Computed values

Q: What does DFT (r2SCAN) give for Sb substituting for Mn in quadruple perovskite CaCu3Mn4O12 (space group Im-3) (1 in 8) (remark: doubtful: the run may have ended in a false, metastable or unconverged electronic or spin state)?
A: The calculated largest spacing between adjacent energy levels near the Fermi level is 0.224 eV and the calculated ε(lowest unoccupied) − ε(highest occupied) is 0.000 eV.

Q: What does DFT (r2SCAN) give for Cl substituting for O (5-fold site) in Rb2Sb2Al2O7 (space group P-3m1) (1 in 14)?
A: The substitution energy E_sub is 2.85 eV.

Task: estimate the hybrid DFT (HSE06) result for a slab cut parallel to the (100) plane of CuAl8 (slab thickness ca. 8 Å, Miller indices {110} in the underlying cubic lattice, Co substitution at the outermost Al positions).
Answer: calculated E_gap 0.00 eV

Task: estimate the vdW-DF2 result for a Zn-on-Mn substitution (site 1 of 2) in Mn3Co4Si (space group I4/mmm) (on 1 of 12 sublattice sites).
Answer: density of states within about 0.4 eV of the Fermi energy 0.643 states/eV per atom, spin polarization near E_F 66.88 %, total magnetization of the cell 46.95 μB and largest local spin magnetic moment μ_spin 2.785 μB

Task: estimate the rev-vdW-DF2 result for BiSbSSeTe (space group Pm).
Answer: energy relative to the composition-weighted average of Sb2SSeTe and Bi2SSeTe in their Pm forms -0.839 meV atom⁻¹

Experimentally, Cu2ZnGeS4 (I-42m) has a band gap of 2.25 eV (stannite, 300 K, direct).
Q: What does HISS give for stannite Cu2ZnGeS4 (space group I-42m)?
A: The calculated largest spacing between adjacent energy levels near the Fermi level is 2.375 eV and the calculated ε(lowest unoccupied) − ε(highest occupied) is 2.375 eV.

Q: What does optPBE-vdW give for a neutral Fe antisite on the Si site in Zr6FeSi2 (space group P31m) (pure-element reservoirs, 27-atom supercell) (remark: doubtful: it includes the strain energy of another functional's geometry)?
A: The E_form is 2.06 eV.

Task: estimate the DFT (r2SCAN) result for LaFeSi2(100) surface (space group Cmcm) (t_film = 10.3 Å) (remark: doubtful).
Answer: spin polarization near E_F -7.52 %

Q: What does HSEsol give for SrRu2SiP(100) surface (space group I4mm) (t_film = 6.2 Å)?
A: The calculated E_gap is 0.00 eV.

Task: estimate the HSE03 result for InHBr(001) surface (space group C2/m) (t_film = 13.4 Å).
Answer: VBM depth below vacuum 5.46 eV

Task: estimate the DFT-PBEsol result for a neutral Au-site vacancy in Ca3Au2AgIn3 (space group P31m) (pure-element reservoirs, 27-atom supercell).
Answer: E_form 1.60 eV

Q: What does r2SCAN+rVV10 give for beta-BiFeO3(100) surface (space group Pnma) (t_film = 5.5 Å) (remark: not the ground state)?
A: The total magnetic moment per atom is 1.00 μB/atom.

Q: What does DFT (r2SCAN) give for the (100) surface of YMnFeGe2 (space group I-4m2) (7.8 Å film)?
A: The calculated E_gap is 0.00 eV.

Task: estimate the DFT-PBEsol result for a Be-on-Si substitution in Co2AlSi2 (space group P-3m1) (x_Be = 25%).
Answer: density of states within about 0.4 eV of the Fermi energy 0.593 states/eV per atom

Q: What does DFT-PBEsol give for a two-dimensional (2D) nanosheet of AcFBrI?
A: The calculated largest spacing between adjacent energy levels near the Fermi level is 3.585 eV and the calculated ε(lowest unoccupied) − ε(highest occupied) is 3.585 eV.

Task: estimate the DFT (r2SCAN) result for Fe5Pt5Pd2(100) surface (space group C2/m) (t_film = 12.1 Å) (remark: doubtful: it includes the strain energy of another functional's geometry).
Answer: surface energy γ 2.13 J/m2

Q: What does DFT (r2SCAN) give for a neutral Zn interstitial in Ag6ZnGa (space group P4/mmm) (32-atom host supercell)?
A: The largest atomic shift in the host crystal is 1.113 Å.

Q: What does PET-OMAD-S+D3(BJ) (machine-learned potential) give for a two-dimensional (2D) nanosheet of ZnB2C8N8 (space group P-3m1) (1 ML)?
A: The cleaving energy is 0.34 J/m2.

Q: What does r2SCAN+rVV10 give for the (11-20) surface of BaIrNiZn (space group R3m) (8.5 Å film)?
A: The surface energy γ is 1.38 J/m2.

Task: estimate the DFT-PBEsol result for La2Cu2O5(010) surface (space group Pbam) (t_film = 15.6 Å).
Answer: work function φ 4.23 eV

Task: estimate the MS0 result for CrIr2Rh(100) surface (space group I-4m2) (t_film = 7.5 Å).
Answer: density of states within about 0.2 eV of the Fermi energy 1.169 states/eV per atom, spin polarization near E_F 25.45 % and largest local spin magnetic moment μ_spin 3.403 μB

Task: estimate the DFT (r2SCAN) result for neutral N at an interstitial site in CaPdIn (space group P31m) (27-atom host supercell).
Answer: largest atomic shift in the host crystal 0.326 Å

Q: What does r2SCAN+rVV10 give for the (10-10) surface of Ni2InGa2 (space group P-3m1) (11.0 Å film)?
A: The density of states within about 0.2 eV of the Fermi energy is 0.431 states/eV per atom.

Task: estimate the DFT-PBEsol result for a slab cut parallel to the (100) plane of ScCoC2 (thickness t ≈ 12 Å).
Answer: density of states within about 0.2 eV of the Fermi energy 0.277 states/eV per atom

Task: estimate the MACE-MPA-0 (machine-learned potential) result for BaSrTa2N2O4 (space group Cm).
Answer: highest Gamma-point phonon wavenumber of the calculated cell 913.0 cm-1

Q: What does SevenNet-l3i5 (machine-learned potential) give for a neutral Se-site vacancy (next to 3 Cr and 1 Ni) in InCr4NiSe8 (space group F-43m) (pure-element reservoirs, 28-atom supercell)?
A: The E_form is 2.64 eV.

Experimentally, undoped MgSiO3 (enstatite, Pbca) has a band gap of 8.8 eV (300 K, normal-incidence specular reflectance).
Q: What does mBEEF give for Nb substituting for Si in akimotoite (MgSiO3) (space group R-3) (1 in 8)?
A: The calculated largest spacing between adjacent energy levels near the Fermi level is 3.592 eV and the calculated ε(lowest unoccupied) − ε(highest occupied) is 1.150 eV.

Q: What does rev-vdW-DF2 give for a Bi-on-Si substitution (4-fold site) in Sr2Pd4ZnSi3 (space group P-4m2) (on 1 of 12 sublattice sites)?
A: The density of states within about 0.4 eV of the Fermi energy is 0.498 states/eV per atom.

Task: estimate the EV93 result for Ni3Sn2Sb(100) surface (space group Cmcm) (t_film = 17.7 Å).
Answer: density of states within about 0.2 eV of the Fermi energy 0.551 states/eV per atom

Task: estimate the vdW-DF2 result for a neutral Mg interstitial in KMgAuSe2 (space group P2/c) (30-atom cell, from the pure elements) (remark: doubtful: it includes the strain energy of another functional's geometry).
Answer: E_form 0.27 eV

Task: estimate the r2SCAN+D3(BJ) result for Ge substituting for Ga in GaAl5As6 (space group P-4m2) (1 in 4) (remark: doubtful).
Answer: total magnetization of the cell 0.111 μB and largest local spin magnetic moment μ_spin 0.019 μB

Task: estimate the hybrid DFT (HSE06) result for the (100) surface of ZnVO3 (space group Pnma) (10.2 Å film) (remark: doubtful: it includes the strain energy of another functional's geometry).
Answer: surface energy γ 0.90 J/m2